## hexagonal SrPdSb (P-6m2, hexagonal)
SCAN results
density of states within about 0.2 eV of the Fermi level: 0.496 states/eV per atom
mean Fermi velocity: 6.179 10⁵ m/s

## cubic NbNi3 (Pm-3m, cubic)
WC results
density of states within about 0.2 eV of the Fermi level: 2.034 states/eV per atom
mean Fermi velocity: 1.516 10⁵ m/s

## hexagonal MnAu5 (P-62m, hexagonal), [0001], [1-100] shear strain component = +2.25%
r2SCAN results
density of states within about 0.2 eV of the Fermi level: 0.334 states/eV per atom
spin polarisation near the Fermi level: -19.36 %
largest spin moment on one atom: 4.431 μB
energy relative to the unstrained cell: 0.656 meV/atom
shear stress: 0.570 GPa

## cubic MnPd2Pb (Fm-3m, cubic), (001) biaxial strain, ε = +1.2%
LDA results
density of states within about 0.2 eV of the Fermi level: 0.575 states/eV per atom
mean Fermi velocity: 5.341 10⁵ m/s
spin polarisation near the Fermi level: -7.61 %
largest spin moment on one atom: 3.936 μB

## orthorhombic SnSi5C2 (Amm2, orthorhombic)
LDA results
density of states within about 0.2 eV of the Fermi level: 0.230 states/eV per atom

## orthorhombic Ti3Ir (Immm, orthorhombic)
HSE06 results
density of states within about 0.2 eV of the Fermi level: 0.750 states/eV per atom
mean Fermi velocity: 3.533 10⁵ m/s

## rhombohedral BeMn3Se4 (R3m, rhombohedral)
AM05 results
remark: not the ground state
density of states within about 0.2 eV of the Fermi level: 0.286 states/eV per atom
spin polarisation near the Fermi level: -77.64 %
largest spin moment on one atom: 4.337 μB

## tetragonal CuAu2Zn (P4mm, tetragonal)
HSE06 results
density of states within about 0.2 eV of the Fermi level: 0.225 states/eV per atom
mean Fermi velocity: 12.54 10⁵ m/s